DFT results

Q: What does rev-vdW-DF2//r2SCAN+rVV10 give for the reaction GaCl2* + H* → GaCl* + HCl(g) (elimination from an adsorbed fragment; the group's Cl leaves with the other site's H) at two bonded surface atoms (In-H and N-GaCl2) on InN (10-10) surface, otherwise clean (1.61 nm² cell) (remark: not checked against measurements; the surface rearranged as it relaxed)?
A: The reaction energy with products at infinite separation is 1.04 eV.

Q: What does ωB97X-D3(BJ) give for Ir(Me-amd)(CO)2 + CH3OH → IrH(Me-amd)(CH3O)(CO)2 (oxidative addition, gas phase) (Me-amd: N,N'-dimethylacetamidinate) (remark: a species has a lower, rearranged form)?
A: The O···H separation in the product after cleavage of this bond is 2.60 Å, the O–H Mayer bond order in the product (broken bond) is 0.00, the d(Ir–O) of the new bond in the product is 2.01 Å, the Mayer bond order between the newly bonded Ir and O atoms in the product is 0.64, the d(Ir–H) of the new bond in the product is 1.60 Å and the Mayer bond order between the newly bonded Ir and H atoms in the product is 0.87.

Task: estimate the r2SCAN ΔSCF result for Cl on C's site next to Sc on Si's site in 4H-SiC in P63mc (4H polytype, charge -2, on the C site with 4 Si at 1.88 to 1.90 Å and the Si site with 4 C at 1.88 to 1.89 Å, atom: Cl with 3 Si at 2.12 to 2.57 Å and 1 Sc at 2.31 Å, part of the defect) (remark: such values missed their lab check, which had only other elements).
Answer: Cl 2p core-level binding energy shift relative to substitutional Cl on the C site in charge state +3 -3.08 eV, initial-state contribution to the Cl 2p core-level shift relative to substitutional Cl on the C site in charge state +3 -3.27 eV and final-state relaxation contribution to the Cl 2p BE shift (reference: Cl on the C sublattice at charge +3) 0.19 eV

Task: estimate the rev-vdW-DF2 result for an ordered monolayer of the alkyne C20H38 (Si-H* + R-C≡CH → Si-CH=CHR*, R = octadecyl) on H/Si(110) (1 ML, on-top sites) (4.79 molecules per nm², 2 per cell).
Answer: number of gauche defects in the tails 0 per cell, average number of bonds to the surface 1 per molecule and average C–Si bond length (molecule–surface) 1.88 Å

Q: What does HSE06 + a hydrogenic model with r2SCAN's band mass give for Y_Pb in B1 PbS (remark: spin-orbit coupling matters here, and is left out; this method missed its lab check)?
A: The transition level ε(0/+) measured from the VBM is 0.80 eV and the transition level ε(0/+) measured down from the CBM is 0.00 eV.

Task: estimate the DFT-PBEsol result for Y,W-codoped polar orthorhombic HfO2 (Pca2₁) with 6.25% Y and 3.12% W on the cation sites (stress-free, one quasi-random Hf29Y2WO64 cell) (remark: not checked against measurements).
Answer: calculated band gap (counting any defect levels) 2.52 eV

Q: What does r2SCAN on r2SCAN+rVV10 geometries give for a surface N atom (bonded to 5 Ti, and to W of the adsorbate; level with the adsorbate-free surface's top heavy atom) beside intact adsorbed WCl5 on clean TiN(100) surface (coverage 0.86 per nm²)?
A: The ground-state q_Bader(N) is -1.82 e and the Bader charge of N with the core hole (hole charge included) is -1.53 e.

Task: estimate the r2SCAN+rVV10 on rev-vdW-DF2 geometries result for an ordered monolayer of the phosphonic acid C11H25O4P (R-PO(OH)2 → RPO3H* + H*, R = 11-hydroxyundecyl, H* on a surface anion) on unpassivated (110) face of rutile-structured SnO2 (remark: this kind of calculation missed its lab check; sensitive to the slab's thickness; at one density or more, not every molecule is bonded to the surface; at one density or more, a proton has passed between the heads, so the equation gives their average form; at one density or more, protons moved, so the layer isn't quite the equation's product).
Answer: optimal packing density among 2.33, 3.11 and 4.66 (lowest energy per molecule) 2.33 molecules/nm²

Q: What does r2SCAN on HSE06 geometries give for Zr on In's site next to a vacancy of In in bixbyite In2O3 in Ia-3 (charge -1, spin 1/2, on the In site with 6 O at a mean 2.18 Å and the In site with 6 O at a mean 2.19 Å, about C1 symmetry, nucleus: O with 4 In at 2.14 to 2.27 Å, 2.67 Å from the atom with the most spin) (remark: this charge is never the stable one)?
A: The oxygen-17 quadrupole coupling constant (QCC) is 1.72 MHz and the atomic spin population (Voronoi partitioning) is 0.052 electrons.

Task: estimate the RPBE + transition-state theory with a kT/h prefactor result for a regular Si-O bond adjacent to the HfO2/Si(001) interface (0.4 Å into the Si from interface 1, the upper (001) face of Si against HfO2, total charge 0, reaction: among the atoms of Si-O + HF, a step that breaks Si-O, Hf-O, O-Hf, O-H, Hf-F, Hf-O, O-Hf, Hf-O and Hf-F and forms Si-F, O-H, O-Hf, O-Hf, Hf-O, Hf-O and O-Hf) (remark: one path at one site in one model; a more direct path may be much lower; may include a change elsewhere in the stack; not checked against measurements).
Answer: lg(kf/s⁻¹), ZPE-corrected, at 125 °C -13.6 and lg(kf/s⁻¹), ZPE-corrected, at 400 °C -2.5

Q: What does RPBE on r2SCAN geometries give for vacancy-mediated migration of vanadium in RhAl in Pm-3m, No. 221 (on Rh's site, paired with a vacancy of Rh, rich limits set by the pure elements or spontaneous vacancies, ignoring other compounds) (remark: the same calculation in r2SCAN missed its lab check; an upper bound; diffusion in real samples may be far faster)?
A: The diffusion activation energy at the equilibrium vacancy concentration under Rh-rich conditions is 4.74 eV and the diffusion activation energy at the equilibrium vacancy concentration under Al-rich conditions is 3.15 eV.

Q: What does LAK on r2SCAN geometries give for a Ga atom (bonded to 5 O; 3.91 Å from the defect) at an O vacancy (charge +2; the missing O was bonded to 3 In and 1 Ga; nearest metals Ga at 1.8 Å, In at 2.1 Å, In at 2.1 Å, In at 2.6 Å and Ga at 3.8 Å) in amorphous InGaO_x (In/Ga = 2/1) (remark: such values missed their lab check; a learned potential made the glass; includes a lasting rearrangement of the glass)?
A: The C_Q(⁷¹Ga) is 7.9 MHz.

Q: What does r2SCAN ΔSCF on r2SCAN+rVV10 geometries give for a surface Zr atom (bonded to 6 O, and to N of the adsorbate; 0.8 Å below the adsorbate-free surface's top heavy atom; one of 2 alike) beside intact adsorbed Zr(NMe2)4 on bare monoclinic ZrO2(-111) (coverage 0.75 per nm²) (remark: its lab check passed, but had no case like this; its calibration, in a metal, may not carry over; at best metastable, as a reacted form is lower; less sure for a transition metal in a compound)?
A: The binding energy Eb of the zirconium 3d5/2 level with respect to the vacuum level of the surface without adsorbates (calibrated to one measured line) is 186.46 eV.

Q: What does PBEsol on r2SCAN+rVV10 geometries give for a ferroelectric Pca2_1 Hf0.5Zr0.5O2(001) film sandwiched between Mo(110) electrodes under short-circuit conditions (8 cation planes thick, ordered alloy, bcc Mo strained to fit the film, abrupt single-domain model, polarization counted from cubic fluorite, with 1/2 F added for each outermost cation at its top interface, at the top electrode) (remark: the same calculation in r2SCAN+rVV10 missed its lab check; includes any change in the interface's bonding)?
A: The change in electron Schottky barrier height on polarization reversal (P away from minus toward the electrode) is -0.47 eV.

Task: estimate the non-spin-polarized r2SCAN+rVV10//rev-vdW-DF2 in VASP result for the reaction SiBr3Cl* → SiBr2Cl* + Br* on hexagonal MoSi2(10-11) (remark: the same calculation in rev-vdW-DF2 missed its lab check; these minima needn't be the lowest).
Answer: ΔE‡_fwd relative to the local minimum adjoining the TS on the reactant side 0.637 eV and transition-state energy relative to the local minimum just after it on the reaction path 1.708 eV

Task: estimate the HSE06 on r2SCAN geometries result for an O atom (of a hydroxyl; neighbours Ga at 1.88 Å (which has 4 O), Zn at 2.03 Å (4 O); H at 0.985 Å; 0.99 Å from the defect) at interstitial H (charge -1; as a hydroxyl; nearest metals Zn at 2.2 Å, Zn at 2.4 Å, Ga at 2.4 Å, Zn at 2.7 Å and Zn at 2.8 Å) in amorphous In-Ga-Zn oxide (In:Ga:Zn = 1:3:6) (remark: such values missed their lab check; a learned potential made the glass; metals trap two of the electrons, and in HSE06 such forms are almost never as stable as charge +1; includes a lasting rearrangement of the glass).
Answer: ¹⁷O QCC (C_Q) -5.53 MHz and electric field gradient asymmetry parameter 0.52

Q: What does r2SCAN+rVV10 give for H_i near the a-SiO2/1L-MoS2 interface (0.4 Å into the monolayer MoS2 from interface 2, bonded to 1 O at charge +1, bonded to 1 S at charge -1, Fermi level at the VBM of monolayer MoS2, against H2 molecules) (remark: one site in one model; its depth differs with its charge; not checked against measurements)?
A: The formation energy of the defect with charge q = +1 is 0.23 eV.

Task: estimate the harmonic transition-state theory on RPBE//rev-vdW-DF2 result for the reaction SiH3CH3* → SiH2CH3* + H* on Si-terminated IrSi(011) (axes b < a < c) precovered with 4.4 PF3 per nm² (1.57 nm² cell).
Answer: log₁₀(k_−1/s⁻¹), reverse step, per site with θ = 1 for each reacting adsorbate, T = 300 °C 7.9

Task: estimate the HSE06 ΔSCF result for an O atom (bonded to 2 Al at 1.84 to 1.87 Å and 1 Ga at 1.85 Å; 3.0 Å from the defect's centre; 0.8 Å into the amorphous Al2O3 from the interface at the Ga face (0001) of Al0.25Ga0.75N) at a Ga dangling bond (backed by three N) with added OH (charge 0; 0.3 Å into the amorphous Al2O3 from the interface at the Ga face (0001) of Al0.25Ga0.75N) in a stack of Al0.25Ga0.75N(0001)–Al2O3 interface structure (remark: atoms' shifts narrowly missed their lab check; one small model of the interface; the glass has partly ordered).
Answer: ΔBE (O 1s, same atom, with defect minus without) -0.35 eV

Task: estimate the DFT-HSE06 result for the S_N-Zr_Al complex in wurtzite AlN (charge 0, spin 1, about C3v symmetry, nucleus: Al with 4 N at 1.87 to 1.96 Å, 2.76 Å from the atom with the most spin, mean of 3 alike) (remark: the isotropic part lacks core polarization).
Answer: ²⁷Al principal hyperfine constant Aii (smallest in magnitude) 0.49 MHz, intermediate-magnitude principal component of A(²⁷Al) 0.85 MHz and aluminum-27 A-tensor principal value with the largest magnitude 2.58 MHz

Task: estimate the DFT-PBEsol result for Mg diffusion along the coincidence interface of Cu(111) with C-terminated 3C-SiC(-1-1-1) (matched at 13:9 surface cells, rotated by 13.9°, SiC strained by -1.4% and -1.4%) (remark: the same calculation in r2SCAN missed its lab check; an idealized interface).
Answer: total activation energy for diffusion along [-101] 1.47 eV, total activation energy for diffusion along [1-21] 1.47 eV, minimum activation energy over directions, referenced to bulk diffusion -0.41 eV and activation enthalpy of s·δ·Dgb relative to volume diffusion, lowest-energy direction -1.38 eV

Q: What does DFT-r2SCAN give for PtSi in Pnma, No. 62 (MnP-type structure, axes b < a < c, in shear on (101) along [010], other stresses relaxed) (remark: in r2SCAN the structure is unstable, or nearly so, even before it's strained)?
A: The shear stress based on instantaneous area at a shear strain γ of 15.4% is 6.51 GPa, the shear stress based on instantaneous area at a shear strain γ of 17.5% is 6.33 GPa and the shear stress based on instantaneous area at a shear strain γ of 21% is 3.40 GPa.

Q: What does DFT-r2SCAN give for Ta2N in P-3m1, No. 164?
A: The bulk N(EF) is 0.380 states/(eV atom).

Task: estimate the DFT-r2SCAN result for Be-doped GaSb (F-43m, 5.5×10²⁰ cm⁻³, 3.12% of Ga sites substituted) (periodic array of neutral dopants, at the undoped r2SCAN+rVV10 lattice, site symmetry -43m) (remark: not checked against measurements).
Answer: mean nearest-neighbour distance of beryllium 2.471 Å, displacement Δr of Be relative to the host lattice site 0.00 Å and average first-nearest-neighbor (1NN) distance at the host site prior to substitution 2.643 Å

Task: estimate the DD-RSH-CAM result for Rh_Al in α-AlF3 (remark: this charge state isn't settled).
Answer: nearest-neighbour distance dNN of Rh (neighbour: F), charge 0 1.92 Å, off-centre displacement of the Rh atom at charge 0 0.00 Å, nearest-neighbour distance dNN of Rh (neighbour: F), charge -1 1.99 Å, off-centre displacement of the Rh atom at charge -1 0.00 Å, nearest-neighbour distance dNN of Rh (neighbour: F), charge -2 2.19 Å and off-centre displacement of the Rh atom at charge -2 0.00 Å

Q: What does RPBE give for a regular Al–O bond near the a-Al2O3/SnO(001) interface (0.4 Å into the amorphous Al2O3 from interface 1, total charge 0, reaction: Al-O + H2 → Al-H + H-O) (remark: one path at one site in one model; an end point may not be fully relaxed; may include a change elsewhere in the stack; no saddle lies above both ends; not checked against measurements)?
A: The ETS − E(site⁰) − E(H2, gas) is 1.82 eV.

Task: estimate the DFT-r2SCAN result for the metal atom (of those within 4 Å) whose 1s level changes most at interstitial H (charge +1) in amorphous InGaZnO4 of low density (5.24 g/cm³) (remark: such values missed their lab check; a learned potential made the glass; some sites include a lasting rearrangement of the glass).
Answer: magnitude of the ⁶⁷Zn quadrupole coupling constant C_Q, averaged over 16 sites where the metal is Zn 32.1 MHz, minimum absolute nuclear quadrupole coupling constant C_Q of zinc-67 among 16 sites where that atom is zinc 13.0 MHz, unsigned ⁶⁷Zn QCC (C_Q), max. over 16 Zn sites 50.8 MHz, 1σ dispersion in the magnitude of C_Q (e²qQ/h) for ⁶⁷Zn over 16 zinc sites 11.1 MHz and ⟨abs(C_Q)⟩ of ⁶⁷Zn over 12 sites bonded to 4 O 26.6 MHz

Task: estimate the DFT-r2SCAN result for an isolated 1.86 nm thick (110) slab of CoSi in P2_13, No. 198 (36 atomic layers, both faces Si-terminated and cut 0.58 Å above the next Co/Si layer) (remark: not checked against measurements; magnetic here, unlike the bulk, perhaps spuriously).
Answer: excess energy with respect to bulk at 0 K 0.148 eV per atom and excess energy per unit nominal surface area at 0 K 2.10 J m⁻²

Q: What does DFT-r2SCAN give for wurtzite AlN with 8.33% Ca and 8.33% Hf on the cation sublattice ((0001) film at 0% biaxial strain, one quasi-random Al40Ca4Hf4N48 cell, uniform polarization reversal through the layered hexagonal structure) (remark: the same calculation in r2SCAN+rVV10 missed its lab check; real films switch at far lower fields)?
A: The intrinsic coercive field from max. dE/dP along the path, forward switching is 31.7 MV/cm and the backward intrinsic coercive field (maximum-slope estimate from the switching path) is 30.1 MV/cm.

Task: estimate the HSE06 on r2SCAN geometries result for an O atom (bonded to 1 Ga and 3 Zn; 2.55 Å from the defect) at an O vacancy with one H 2.1 Å away (charge -1; as H on metal; the missing O was bonded to 1 Ga and 3 Zn; the metals nearest to the vacant site are Ga at 1.5 Å, Zn at 1.7 Å, Zn at 1.8 Å, Zn at 2.0 Å and Zn at 3.3 Å) in amorphous In-Ga-Zn oxide (In:Ga:Zn = 1:1:2) (remark: such values missed their lab check; a learned potential made the glass; it may ionize in a larger cell; metals trap two of the electrons, and in HSE06 such forms are almost never as stable as charge +1).
Answer: ¹⁷O QCC (C_Q) -2.98 MHz

Q: What does RPBE give for an isolated tin adatom on Ru(0001) at full hydrogen coverage of the fcc hollows (remark: the same calculation in r2SCAN+rVV10 missed its lab check on barriers)?
A: The lowest hopping diffusion barrier is 0.634 eV.

Q: What does HSE06 ΔSCF on r2SCAN geometries give for the Mg_Hf-Ti_Hf complex in ordered Hf0.5Zr0.5O2 in Pc, No. 7 (polar orthorhombic phase, Hf and Zr in alternate (001) planes, charge -2, atom: Ti with 7 O at 1.80 to 2.46 Å, part of the defect) (remark: such values missed their lab check, which had only other elements)?
A: The Ti 2p core-level binding energy shift relative to substitutional Ti on the Hf site in charge state 0 is -0.55 eV.